DFT results

With DFT-LDA, we obtain for a slab model of the (010) surface of ordered GaP₀.₅As₀.₅ (~14 Å slab cut parallel to {11-20} of the hexagonal parent structure, with Sb occupying the outermost As sites) an IP of 5.0 eV.
With HSE06 hybrid DFT, we obtain for tetragonal Co₄Ni [I4/m, tetragonal] (remark: doubtful: the cell isn't fully relaxed) a mean atomic volume of 11 Å^3/atom.
With LDA (VWN), we obtain for the (110) surface of Au3Ag2In2 [C2/m] (7.6 Å film) a mean density of states in a window of roughly ±0.2 eV centred on E_F of 0.329 states/eV per atom.
With r2SCAN meta-GGA, we obtain for the (11-20) surface of KCdSbCl6 [P312] (10.3 Å film) a mean nearest-neighbour distance of 2.557 angstrom, a distance between the top and bottom atomic planes of the slab of 10.41 angstrom and a min. internuclear distance of 2.396 angstrom.